Calculated properties

According to r²SCAN, BaIn2O3 (space group P6322) has an enthalpy of formation of -1.92 eV per atom.

At the r²SCAN level, CaCuNiP2 (space group P4/nmm) shows an enthalpy of formation of -0.81 eV per atom.

At the r²SCAN level, MgAlSiP3 (space group C2221) shows an enthalpy of formation of -0.58 eV per atom.

According to HSE, Cl3O3Ta2 (space group P4/mmm) has an enthalpy of formation of -2.25 eV per atom.